Calculated properties

A Pt atom (bonded to 3 C, and to 2 Al and 2 Ru of the surface) of intact adsorbed Pt(MeCp)Me3 on bare RuAl(110) surface (areal coverage of 1.00 per square nanometer) was studied in r2SCAN ΔSCF on r2SCAN+rVV10 geometries (remark: its lab check passed, but had no case like this; partly dissociated, with a bond stretched by over 18%; its calibration, in a metal, may not carry over; at best metastable, as a reacted form is lower; less sure for a transition metal in a compound), where its binding energy of the Pt 4f7/2 photoemission line (zero at the Fermi level, calibrated using one measured line) equals 72.23 eV.
A Pt atom (bonded to 8 C) of intact adsorbed Pt(MeCp)Me3 on clean a-InGaZnO4 slab (areal coverage of 0.86 per square nanometer) was studied in r2SCAN ΔSCF on r2SCAN+rVV10 geometries (remark: its lab check passed, but had no case like this; one small patch, and a learned potential made the glass; its calibration, in a metal, may not carry over; less sure for a transition metal in a compound), where its Pt 4f7/2 binding energy (referenced to the vacuum level of the adsorbate-free surface, calibrated to one measured line) equals 79.70 eV.
A surface Pt atom (bonded to 9 Pt, and to Ru of the adsorbate; 0.1 Å above the adsorbate-free surface's top heavy atom; one of 2 alike) beside the adsorbed product of the step RuCp2 → Ru(C5H5)* + C5H5* on bare Pt(111) (coverage 0.94 per nm²) was studied in r2SCAN ΔSCF on r2SCAN+rVV10 geometries (remark: its lab check passed, but had no case like this; the program warned about the relaxation's electronic state; the product may have lower forms), where its binding energy of the Pt 4f7/2 photoemission line (zero at the Fermi level, calibrated using one measured line) equals 70.73 eV, its Pt 4f7/2 relative binding energy (substrate line set to zero) equals -0.33 eV, its Pt 4f7/2 BE shift from the substrate line (initial-state part only) equals -0.49 eV and its final-state contribution to the Pt 4f7/2 core-level shift relative to the substrate peak equals 0.16 eV.